First-principles data

compound, case, theory, minimum adsorbate–surface C–Rh distance [angstrom], maximum C-C bond length within the adsorbate [angstrom]
chd adsorbed on Rh(111) precovered with 6.0 Cl per nm², "1.01 nm² cell, chd: 1,3-cyclohexadiene", rev-vdW-DF2, 2.13, 1.54